Calculated properties

With AM05, we obtain for Ga<sub>Al</sub> in KNaAl<sub>2</sub>Si<sub>2</sub> (P4mm, No. 99) (1/16 substitution) a calculated gap between the highest occupied and lowest unoccupied levels of 0.000 eV.
Calculations on Cd<sub>In</sub> (site 1 of 4) in In<sub>4</sub>Ga<sub>4</sub>Se<sub>7</sub>Te (P1, No. 1) (1/8 substitution) with rVV10 yield a calculated gap between the highest occupied and lowest unoccupied levels of 0.000 eV.